SCAN gives hexagonal AlNaO2 (#194) (remark: doubtful) a directionally averaged hole effective mass (harmonic mean) of 1.104 m_0.